First-principles data

We ran HSE06 on trigonal Ca2SnCl6 (No. 162) and found that its theoretical band gap is 4.47 eV.
When gamma-TiH (P42/mmc) is calculated with r2SCAN, the plasma energy in r2SCAN is 3.27 eV, the resistivity at 300 K of a square wire 8 nm wide in r2SCAN is 22.2 μΩ cm, the phonon-limited resistivity at 77 K by Ziman's formula in r2SCAN is 3.57 μΩ cm, the rise of the phonon-limited resistivity with temperature at 300 K in r2SCAN is 0.38 % per K, the Drude lifetime of the electrons at 300 K is 14.8 fs and the ratio of the highest to the lowest resistivity by direction in r2SCAN is 3.26.
When monoclinic LiSc(CN2)2 (No. 12) is calculated with HSE06, the formation energy is -0.75 eV per atom.
When CaGeS2 (P21/m) is calculated with r2SCAN, the mean electron effective mass is 0.29 electron masses.
When rhombohedral Pb2Ta3S6 (No. 160) is calculated with a sum over the Fermi surface (r2SCAN on LDA's structure, without spin-orbit coupling), the mean plasma frequency is 4.20 eV, the lowest plasma frequency of any direction is 1.07 eV, the highest plasma frequency of any direction is 5.09 eV, the root-mean-square Fermi velocity is 5.61 10⁵ m/s, the resistivity times mean free path is 18.8 10⁻¹⁶ Ω m² and the resistivity times mean free path, along the best axis is 13.0 10⁻¹⁶ Ω m².
When monoclinic Ca2MgGaN3 (No. 8) (gap: HSE06, wavelength: 589, thickness: 500) is calculated with r2SCAN with independent particles and HSE06's gap, where absorption reaches 1 per μm, the photon energy at which absorption reaches 1 per μm is 2.09 eV.
When trigonal In13N3 (No. 156) is calculated with r2SCAN+rVV10, the highest plasma frequency of any direction is 6.80 eV and the difference between the highest and the lowest plasma frequency is 4.92 eV.
We ran r2SCAN on tetragonal CsAu2GaAl (No. 129) and found that its density is 6.87 g/cm³, its energy above competing phases is 127 meV/atom, its cohesive energy is 3.07 eV/atom and its states at Fermi level is 0.36 per eV per atom.